| Crystal | Space group | Case | Method | Remark | Result |
|---|---|---|---|---|---|
| Nb5SiSb2 | Pnma | (1 0 0) facet | r²SCAN+rVV10 | - | workfunction 4.01 eV |
| MgBe3O4 | Pmn21 | - | r2SCAN meta-GGA | - | compression modulus 191 GPa |
| Mg3B5C | Cmmm | - | r²SCAN with the coupling to phonons | - | electronic heat capacity coefficient calculated with r2SCAN, after any correction for spin-orbit interaction 3.84 mJ/(mol K²) |
| YNb3O6 | P6322 | - | r2SCAN meta-GGA | without LO-TO splitting | highest Γ-point phonon frequency 718 cm-1 |
| La3Ti2Ge4N11 | P42bc | - | HSE06, on the structure from r²SCAN, of the electrons alone, at long wavelengths | - | Δn (HSE06) 0.020; HSE06 refractive index 2.376 |
| Mn2Co7Ge3 | I4/mmm | - | r2SCAN meta-GGA | - | ΔH_f -0.20 eV/atom |
| Li3Pt2In3 | P-4m2 | - | r2SCAN meta-GGA | - | ΔH_f -0.63 eV/atom |
| NaCoPtO4 | Imma | (1 2 1) facet, non-spin-polarized | r2SCAN meta-GGA | may be polar | surface energy 1.44 J/m2 |